Simulation summary

Formula	Space group	Functional	Result
MgCdSeS	R3m	r2SCAN+rVV10 shifted to the HSE06 gap	RI (long-wavelength limit) 2.22; high-frequency dielectric constant 4.93; refractive index at 589 nm 2.36; long-wavelength Δn 0.000; double refraction for 589 nm light 0.039; direct absorption edge (α = 1 μm⁻¹) 2.38 eV
Ba$_2$O$_{11}$V$_3$Y	P2$_1$/c, No. 14	r2SCAN shifted to the HSE06 gap	RI (long-wavelength limit) 1.96; high-frequency dielectric constant 3.85; refractive index at 589 nm 2.01; long-wavelength Δn 0.066; double refraction for 589 nm light 0.070; Abbe number V$_d$ 30
CrI$_6$NaRb$_2$	C2/m, No. 12	r2SCAN+U+rVV10 shifted to the HSE06 gap	RI (long-wavelength limit) 2.04; high-frequency dielectric constant 4.15; refractive index at 589 nm 2.35; long-wavelength Δn 0.068; double refraction for 589 nm light 0.223; direct absorption edge (α = 1 μm⁻¹) 2.21 eV
BaMn$_2$O$_{14}$P$_4$	P-1, No. 2	r2SCAN+U shifted to the HSE06 gap	RI (long-wavelength limit) 1.70; high-frequency dielectric constant 2.88; refractive index at 589 nm 1.73; long-wavelength Δn 0.139; double refraction for 589 nm light 0.169; Abbe number V$_d$ 26
FrCuThS3	Cmcm	r2SCAN+rVV10 shifted to the HSE06 gap	RI (long-wavelength limit) 2.29; high-frequency dielectric constant 5.24; refractive index at 589 nm 2.41; long-wavelength Δn 0.189; double refraction for 589 nm light 0.242; Abbe number V$_d$ 14
CrO$_5$Pa	C2, No. 5	r2SCAN shifted to the HSE06 gap	RI (long-wavelength limit) 2.61; high-frequency dielectric constant 6.82; refractive index at 589 nm 2.96; long-wavelength Δn 0.501; double refraction for 589 nm light 0.762; direct absorption edge (α = 1 μm⁻¹) 2.25 eV
CsIF$_6$ (cesium hexafluoroiodate(V))	R-3, No. 148	r2SCAN shifted to the HSE06 gap	RI (long-wavelength limit) 1.65; high-frequency dielectric constant 2.71; refractive index at 589 nm 1.68; long-wavelength Δn 0.011; double refraction for 589 nm light 0.008; Abbe number V$_d$ 27
K8I3Br4Cl	R-3m	r2SCAN+rVV10 shifted to the HSE06 gap	RI (long-wavelength limit) 1.65; high-frequency dielectric constant 2.73; refractive index at 589 nm 1.68; long-wavelength Δn 0.000; double refraction for 589 nm light 0.000; Abbe number V$_d$ 33
O$_8$Se$_2$SrZn	R-3, No. 148	r2SCAN shifted to the HSE06 gap	RI (long-wavelength limit) 1.80; high-frequency dielectric constant 3.23; refractive index at 589 nm 1.82; long-wavelength Δn 0.048; double refraction for 589 nm light 0.051; Abbe number V$_d$ 50
RbCaInBr6	P-31c	r2SCAN+rVV10 shifted to the HSE06 gap	RI (long-wavelength limit) 1.76; high-frequency dielectric constant 3.10; refractive index at 589 nm 1.80; long-wavelength Δn 0.015; double refraction for 589 nm light 0.019; Abbe number V$_d$ 26
AcBi$_2$O$_6$Rb$_3$	P-3m1, No. 164	r2SCAN shifted to the HSE06 gap	RI (long-wavelength limit) 1.88; high-frequency dielectric constant 3.55; refractive index at 589 nm 1.94; long-wavelength Δn 0.049; double refraction for 589 nm light 0.062; Abbe number V$_d$ 21
CrSe$_2$ (chromium diselenide)	R3m, No. 160	r2SCAN+rVV10 shifted to the HSE06 gap	RI (long-wavelength limit) 4.72; high-frequency dielectric constant 22.3; refractive index at 589 nm 4.02; long-wavelength Δn 2.132; double refraction for 589 nm light 0.777; direct absorption edge (α = 1 μm⁻¹) 0.71 eV
BF$_4$H$_5$O$_2$	P2$_1$/c, No. 14	r2SCAN+rVV10 shifted to the HSE06 gap	RI (long-wavelength limit) 1.37; high-frequency dielectric constant 1.86; refractive index at 589 nm 1.37; long-wavelength Δn 0.015; double refraction for 589 nm light 0.015; Abbe number V$_d$ 130
CrSSe	P6$_3$mc, No. 186	r2SCAN+rVV10 shifted to the HSE06 gap	RI (long-wavelength limit) 4.48; high-frequency dielectric constant 20.1; refractive index at 589 nm 4.42; long-wavelength Δn 1.939; double refraction for 589 nm light 1.137; direct absorption edge (α = 1 μm⁻¹) 0.76 eV
C7H13Cl2N3O2	P21	r2SCAN+rVV10 shifted to the HSE06 gap	RI (long-wavelength limit) 1.65; high-frequency dielectric constant 2.73; refractive index at 589 nm 1.67; long-wavelength Δn 0.166; double refraction for 589 nm light 0.177; Abbe number V$_d$ 45
Au$_2$KS$_4$Sb	I222, No. 23	r2SCAN+rVV10 shifted to the HSE06 gap	RI (long-wavelength limit) 2.49; high-frequency dielectric constant 6.20; refractive index at 589 nm 2.80; long-wavelength Δn 0.260; double refraction for 589 nm light 0.302; direct absorption edge (α = 1 μm⁻¹) 2.33 eV
I$_6$LaLi$_3$	C2, No. 5	r2SCAN shifted to the HSE06 gap with spin–orbit coupling	RI (long-wavelength limit) 2.02; high-frequency dielectric constant 4.10; refractive index at 589 nm 2.10; long-wavelength Δn 0.022; double refraction for 589 nm light 0.027; Abbe number V$_d$ 19
Au$_2$GaInO$_6$	C2/c, No. 15	r2SCAN shifted to the HSE06 gap	RI (long-wavelength limit) 2.36; high-frequency dielectric constant 5.57; refractive index at 589 nm 2.47; long-wavelength Δn 0.507; double refraction for 589 nm light 0.584; Abbe number V$_d$ 16
CH3NH3SnCl3	Pm	r2SCAN+rVV10 shifted to the HSE06 gap	RI (long-wavelength limit) 1.95; high-frequency dielectric constant 3.82; refractive index at 589 nm 2.09; long-wavelength Δn 0.152; double refraction for 589 nm light 0.227; Abbe number V$_d$ 7.5
O$_7$ReY$_3$	C222$_1$, No. 20	r2SCAN shifted to the HSE06 gap	RI (long-wavelength limit) 2.10; high-frequency dielectric constant 4.43; refractive index at 589 nm 2.23; long-wavelength Δn 0.034; double refraction for 589 nm light 0.156; direct absorption edge (α = 1 μm⁻¹) 2.02 eV
CNa$_5$NiO$_5$	Pmm2, No. 25	r2SCAN+U shifted to the HSE06 gap	RI (long-wavelength limit) 1.65; high-frequency dielectric constant 2.72; refractive index at 589 nm 1.70; long-wavelength Δn 0.112; double refraction for 589 nm light 0.139; Abbe number V$_d$ 15
Ag$_2$S$_4$SiSr	I222, No. 23	r2SCAN shifted to the HSE06 gap	RI (long-wavelength limit) 2.38; high-frequency dielectric constant 5.65; refractive index at 589 nm 2.51; long-wavelength Δn 0.153; double refraction for 589 nm light 0.179; direct absorption edge (α = 1 μm⁻¹) 3.01 eV
C$_9$H$_{16}$DyNaO$_9$	P-1, No. 2	r2SCAN+rVV10 shifted to the HSE06 gap	RI (long-wavelength limit) 1.57; high-frequency dielectric constant 2.45; refractive index at 589 nm 1.58; long-wavelength Δn 0.060; double refraction for 589 nm light 0.064; Abbe number V$_d$ 62
Ag$_2$F$_5$H$_2$	C2/m, No. 12	r2SCAN shifted to the HSE06 gap	RI (long-wavelength limit) 2.97; high-frequency dielectric constant 8.81; long-wavelength Δn 2.476; double refraction for 589 nm light 1.148; direct absorption edge (α = 1 μm⁻¹) 0.74 eV; computed E$_{onset}$ − E$_g$ 0.17 eV
LaTiO2N	Imma	r2SCAN shifted to the HSE06 gap	RI (long-wavelength limit) 2.74; high-frequency dielectric constant 7.52; refractive index at 589 nm 3.20; long-wavelength Δn 0.504; double refraction for 589 nm light 0.866; direct absorption edge (α = 1 μm⁻¹) 2.16 eV
Cl$_6$CsI	C2/c, No. 15	r2SCAN shifted to the HSE06 gap with spin–orbit coupling	RI (long-wavelength limit) 2.23; high-frequency dielectric constant 4.98; refractive index at 589 nm 2.48; long-wavelength Δn 0.023; double refraction for 589 nm light 0.041; Abbe number V$_d$ 4.5
Cl$_9$Cs$_3$Mg$_2$Sn	P-3m1, No. 164	r2SCAN+rVV10 shifted to the HSE06 gap	RI (long-wavelength limit) 1.82; high-frequency dielectric constant 3.30; refractive index at 589 nm 1.86; long-wavelength Δn 0.004; double refraction for 589 nm light 0.003; Abbe number V$_d$ 26
O$_9$Rh$_2$Sr$_4$Zr	P321, No. 150	r2SCAN shifted to the HSE06 gap	RI (long-wavelength limit) 2.09; high-frequency dielectric constant 4.36; refractive index at 589 nm 2.14; long-wavelength Δn 0.203; double refraction for 589 nm light 0.229; Abbe number V$_d$ 27
Li2CdGeCl6	R3	r2SCAN shifted to the HSE06 gap	RI (long-wavelength limit) 1.95; high-frequency dielectric constant 3.79; refractive index at 589 nm 2.01; long-wavelength Δn 0.010; double refraction for 589 nm light 0.010; Abbe number V$_d$ 22
Sr2MgSnO5	Cmc21	r2SCAN shifted to the HSE06 gap	RI (long-wavelength limit) 1.86; high-frequency dielectric constant 3.45; refractive index at 589 nm 1.89; long-wavelength Δn 0.063; double refraction for 589 nm light 0.066; Abbe number V$_d$ 35
C$_{16}$H$_{26}$Cl$_2$CoN$_2$O$_2$	P-1, No. 2	r2SCAN+rVV10 shifted to the HSE06 gap	RI (long-wavelength limit) 1.64; high-frequency dielectric constant 2.70; refractive index at 589 nm 1.66; long-wavelength Δn 0.189; double refraction for 589 nm light 0.203; Abbe number V$_d$ 49
CsBiSnI6	P312	r2SCAN+rVV10 shifted to the HSE06 gap	RI (long-wavelength limit) 2.24; high-frequency dielectric constant 5.03; refractive index at 589 nm 2.43; long-wavelength Δn 0.016; double refraction for 589 nm light 0.040; Abbe number V$_d$ 7.9